| Formula | Symmetry | Case | Method | Remark | Result |
|---|---|---|---|---|---|
| Pd4Ni3Ga | I4/mmm | - | MACE-MPA-0 (machine-learned potential) | without LO-TO splitting | top optical phonon 220 cm-1 |
| TaSi5Ge6 | C222 | - | r2SCAN meta-GGA | - | density of states within about 0.4 eV of the Fermi level 0.325 states/eV per atom |
| Li3CuCl4 | R3m | - | WC | - | hole mass (harmonic mean over directions) 1.471 m_e; shear modulus (Hill average) 6.87 GPa; Young's modulus (Hill average) 19.28 GPa; elastic constant C11 47.33 GPa; elastic constant C12 31.05 GPa |
| Al6Te2Se3S | P3m1 | -2% biaxial strain in the (0001) plane | TM | - | calculated smallest direct gap 1.676 eV |